According to PBEsol on HSE06 geometries, Ge on La's site next to Ge on La's site in hexagonal La2O3 [P-3m1] (charge +1, spin 1/2, about C1 symmetry, nucleus: La with 7 O at 2.31 to 3.03 Å, 4.89 Å from the atom with the most spin) (remark: this charge is never the stable one; the isotropic part lacks core polarization) has a ¹³⁹La isotropic hyperfine coupling constant of 18.5 MHz and an anisotropic ¹³⁹La hyperfine coupling constant b (A∥ = a + 2b) of 2.81 MHz.

At the DD-PBE0 on HSE06 geometries level, C on O's site next to La on Al's site in alpha-Al2O3 [R-3c] (charge +1, spin 1/2, about C1 symmetry, nucleus: La with 9 O at 2.16 to 2.99 Å and 1 C at 2.38 Å, part of the defect, 2.38 Å from the atom with the most spin) (remark: this charge is never the stable one; the isotropic part lacks core polarization) shows a ¹³⁹La isotropic hyperfine coupling constant of -30.4 MHz and an anisotropic ¹³⁹La hyperfine coupling constant b (A∥ = a + 2b) of 15.6 MHz.

At the DD-PBE0 on HSE06 geometries level, the N–La complex (NO–LaHf) in monoclinic hafnium dioxide [#14] (charge -1, spin 1/2, on the O site with 4 Hf at a mean 2.20 Å, about C1 symmetry, nucleus: La with 6 O at 2.23 to 2.44 Å and 1 N at 2.42 Å, part of the defect, 2.42 Å from the atom with the most spin) (remark: this charge is never the stable one; the isotropic part lacks core polarization) shows a ¹³⁹La isotropic hyperfine coupling constant of 158 MHz and an anisotropic ¹³⁹La hyperfine coupling constant b (A∥ = a + 2b) of 73.7 MHz.

According to HSE, the La–F complex (LaZr–FO) in zircon (ZrSiO4) (charge +1, spin 1/2, about C1 symmetry, nucleus: La with 7 O at 2.25 to 2.46 Å and 1 F at 2.41 Å, part of the defect, 4.87 Å from the atom with the most spin) (remark: the defect's images may have set the spin's place; the isotropic part lacks core polarization) has a ¹³⁹La isotropic hyperfine coupling constant of 10.7 MHz and an anisotropic ¹³⁹La hyperfine coupling constant b (A∥ = a + 2b) of 6.95 MHz.

At the HSE level, the Ta–La complex (TaZr–LaZr) in monoclinic zirconium oxide [#14] (charge +1, spin 1/2, about C1 symmetry, nucleus: La with 7 O at 2.24 to 2.46 Å, part of the defect, 4.42 Å from the atom with the most spin) (remark: hardly checked against measurements for such a metal; a lower, rearranged state exists; the isotropic part lacks core polarization) shows a ¹³⁹La isotropic hyperfine coupling constant of 85.1 MHz and an anisotropic ¹³⁹La hyperfine coupling constant b (A∥ = a + 2b) of 28.3 MHz.

According to HSE, the La–La complex (LaZr–LaZr) in hafnium zirconate (HfZrO4) [#7] (polar orthorhombic phase, Hf and Zr in alternate (001) planes, charge -1, spin 1/2, about C1 symmetry, nucleus: La with 8 O at 2.23 to 2.97 Å, part of the defect, 5.79 Å from the atom with the most spin) (remark: this charge is never the stable one; the isotropic part lacks core polarization) has a ¹³⁹La isotropic hyperfine coupling constant of -0.44 MHz and an anisotropic ¹³⁹La hyperfine coupling constant b (A∥ = a + 2b) of 0.11 MHz.